Within DFT (PBE), a neutral H interstitial in MgHfTa2O8 [P2] (24-atom cell) (remark: doubtful) is found to have a net spin moment of the cell of 1.001 μB and a largest spin moment on one atom of 0.340 μB.
Within r²SCAN+rVV10, a substitutional Fe impurity at the Cd site (FeCd) (site 2 of 2) in AlCd2AgTe4 [No. 38] (dopant: Fe, 25%) is found to have a net spin moment of the cell of 4 μB and a largest spin moment on one atom of 3.390 μB.